First-principles data

Cd7S3Se2Te2 in Imm2 was studied in Stillinger-Weber (force field), where its bulk modulus B equals 53 GPa.
Within GGA-PBE, IrCoGe2 in P21 is found to have a bulk modulus B of 107 GPa.
monoclinic ordered CdS0.25Se0.25Te0.5 in Pm, no. 6 was studied in PET-OMat-S (machine-learned potential), where its bulk modulus B equals 40 GPa.
rhombohedral CuNiTe$_{2}$ in R-3m, No. 166 was studied in PET-OMat-S (machine-learned potential), where its bulk modulus B equals 79 GPa.
Ga4Al3As7 in R3m (R3m order with 14% unlike pairs) was studied in GFN1-xTB (tight binding), where its bulk modulus B equals 60 GPa.
Within PET-OMat-S (machine-learned potential), orthorhombic ordered Ta$_{0.5}$Nb$_{0.5}$P in Imm2, No. 44 is found to have a bulk modulus B of 197 GPa.
trigonal In$_{2}$AlAsSb$_{2}$ in P3m1, No. 156 was studied in GGA-PBEsol, where its bulk modulus B equals 49 GPa.
Within MACE-MPA-0 (machine-learned potential), trigonal In$_{2}$GaAs$_{3}$ in P3m1, No. 156 (constrained to the In$_{2}$GaSb$_{3}$ lattice) is found to have a bulk modulus B of 21 GPa.
Within PET-OMat-S (machine-learned potential), rhombohedral In$_{2}$ScAl$_{2}$N$_{5}$ in R3m, No. 160 is found to have a bulk modulus B of 144 GPa.
Within GGA-PBE, cubic Ni$_{2}$Si in Fm-3m, No. 225 is found to have a bulk modulus B of 166 GPa. In the lab, Ni2Si (orthorhombic Pbnm, Pnma) shows a bulk modulus of 147 GPa (x-ray diffraction).
Within GGA-PBEsol, B3NP2 in Imm2 is found to have a bulk modulus B of 207 GPa.
Cd4ZnSe4Te in R3m was studied in MACE-MPA-0+D3(BJ) (machine-learned potential), where its bulk modulus B equals 45 GPa.
Tl in Im-3m was studied in GGA-PBEsol, where its bulk modulus B equals 37 GPa. In experiments on Tl (P63/mmc), the bulk modulus is 35.9 GPa (298 K, isothermal).
Within SevenNet-0 (machine-learned potential), monoclinic BaYbMg$_{4}$Bi$_{4}$ in C2/m, No. 12 is found to have a bulk modulus B of 29 GPa.
trigonal ordered AlP$_{0.5}$As$_{0.5}$ in P3m1, No. 156 was studied in r²SCAN, where its bulk modulus B equals 83 GPa.
trigonal SrZnAl$_{2}$As in P3m1, No. 156 was studied in MACE-MPA-0 (machine-learned potential), where its bulk modulus B equals 40 GPa.
orthorhombic Sn$_{8}$SiC in Imm2, No. 44 was studied in LDA, where its bulk modulus B equals 58 GPa.
Within MACE-MPA-0 (machine-learned potential), B2 CoAl in Pm-3m, No. 221 is found to have a bulk modulus B of 190 GPa. As measured, it has a bulk modulus of 162 GPa (CsCl type).
Within GGA-PBE, In2AlBi3 in P3m1 is found to have a bulk modulus B of 34 GPa.
Within rigid-ion Morse (force field), tetragonal BaSrGe$_{2}$O$_{6}$ in P4/mmm, No. 123 is found to have a bulk modulus B of 194 GPa.
B2 NiAl was studied in MEAM (force field), where its bulk modulus B equals 159 GPa. Experimentally, it has a bulk modulus of 166 GPa.
Heusler VCo$_{2}$Al was studied in MACE-MPA-0 (machine-learned potential), where its bulk modulus B equals 199 GPa.
trigonal PbSi$_{2}$ in P3m1, No. 156 was studied in PET-OMat-S (machine-learned potential), where its bulk modulus B equals 49 GPa.
wurtzite InAs in P6$_{3}$mc, No. 186 was studied in GGA-PBE, where its bulk modulus B equals 48 GPa. In experiments on InAs (F-43m), the bulk modulus is 58 GPa (300 K).